Simulation summary

compound; system; method; remark; site energy relative to the O-site mean in charge state +1 [eV]
interstitial H in amorphous InGaZnO4 (cooled at 3 K/ps); mean over O sites bonded to 1 Ga + 3 Zn; DFT-r2SCAN; "a learned potential made the glass; not checked against measurements"; -0.04